DFT results

CoNi3Se4 (P-43m) by DFT-LDA (remark: without LO-TO splitting) -> maximum zone-center phonon frequency (no LO-TO splitting) 298 1/cm
TaPd6Zn (P4/mmm) by MS-B86bl (remark: doubtful: it includes the strain energy of another functional's geometry) -> E_f -0.50 eV atom⁻¹
Sr3LiPd3 (Cmcm), +5.4% shear, axes [010] and [100] by HSE12s -> average DOS within approximately ±0.4 eV of the Fermi level 0.365 states/eV per atom, E(ε) − E(0) 4.920 meV per atom, σ_shear 1.124 GPa
Ir2Rh4Al3Cd3 (Pmmm), on the lattice of Ir2Rh4Al3Ga3 by r2SCAN+SOC -> average DOS within approximately ±0.4 eV of the Fermi level 0.309 states/eV per atom
RbFeGaF6 (P312), +2.4% shear, axes [0001] and [1-100] by mTASK -> magnetic moment 0.44 μB/atom
C6H5NO2 (P-1), at 2 GPa by M06-SX -> theoretical minimum vertical band gap 4.681 eV
Ti3S5Se (R3) by GFN1-xTB (tight binding) (remark: doubtful: it relaxed to a cell whose proportions differ from the given one's by over 8%) -> average DOS within approximately ±0.2 eV of the Fermi level 1.864 states/eV per atom, C11 109.3 GPa, C12 24.09 GPa, C13 23.53 GPa, C33 76.87 GPa, C44 -2.30 GPa
GeNbF6 (Fm-3m) by SOGGA -> theoretical band gap 0.00 eV
Co6AgAl2 (Fmmm) by DFT (PBEsol) -> ρ 8.155 g/cc, mean nearest-neighbour distance 2.408 angstrom, cell length a 3.704 angstrom, lattice parameter b 10.15 angstrom, unit-cell parameter c 11.16 angstrom, average distance from the Co site to its first coordination shell 2.569 angstrom
Ni2AgCu5 (C2/m) by HISS -> magnetic moment 0.23 μB/atom
Zn3Hg2S4Te (Imm2), -1.6% equibiaxial strain in (001) by r2SCAN meta-GGA -> E(ε) − E(0) 2.629 meV per atom, mean in-plane stress σ∥ (positive = tensile) -1.087 GPa
WMo3VC5 (Amm2), -1% uniaxial deformation along [001] by DFT (PBEsol) -> average DOS within approximately ±0.2 eV of the Fermi level 0.381 states/eV per atom, E(ε) − E(0) 1.744 meV per atom, σ (uniaxial, tension positive) -4.999 GPa